DFT results

Crystal  Case  Functional  Remark  E_ads (negative for stable adsorption) [eV]
acetone adsorbed on amorphous SiO2 with 4.1 F per nm²  coverage 0.69 per nm², intact  RPBE-D3//r2SCAN+rVV10  not checked against measurements; one small patch, and a learned potential made the glass; the surface is metastable, as it has a lower form; at best metastable, as a reacted form is lower in r2SCAN+rVV10  -0.46
AlMe2(OiPr) adsorbed on Si(111), with one H on each top Si atom  adsorbed without dissociation, 0.87/nm²  rev-vdW-DF2//r2SCAN+rVV10  not checked against measurements; counts from the monomer, though the vapour can be largely dimers  -0.48